First-principles data

- NaLiZnTe2 (P3m1): r2SCAN+rVV10 density 4.53 g/cm³, energy above competing phases 17 meV/atom, cohesive energy 2.79 eV/atom
- IrTeI (P3m1, #156): r2SCAN+rVV10 density 8.86 g/cm³, energy above competing phases 58 meV/atom, cohesive energy 4.05 eV/atom
- Sr2CdUO6 (P21/c): DFT (r2SCAN) density 6.88 g/cm³, energy above competing phases 2 meV/atom, cohesive energy 5.69 eV/atom
- zinc chloride (ZnCl2) (Pna21, #33): r2SCAN+rVV10 density 3.12 g/cm³, energy above competing phases -735 meV/atom, cohesive energy 2.86 eV/atom; vs lab value: density = 2.98 g/cm³ (δ, calculated from lattice parameters); ZnCl2 (phase not stated): cohesive energy = 789.14 kJ/mol (standard enthalpy of atomisation at 298 K)
- Ca4In3Ge4 (C2/m, #12): DFT (r2SCAN) density 4.92 g/cm³, energy above competing phases 24 meV/atom, cohesive energy 3.41 eV/atom, states at Fermi level 0.26 per eV per atom
- Nb5Te4 (I4/m), no spin: DFT (r2SCAN) density 7.52 g/cm³, cohesive energy 5.04 eV/atom, states at Fermi level 0.259 per eV per atom
- Ni7P4 (P-43m, #215): DFT (PBEsol) density 6.52 g/cm³, states at Fermi level 0.79 per eV per atom
- LiCu2Sn (P63/mmc, #194): r2SCAN+rVV10 density 7.10 g/cm³, energy above competing phases 16 meV/atom, cohesive energy 3.53 eV/atom, states at Fermi level 0.21 per eV per atom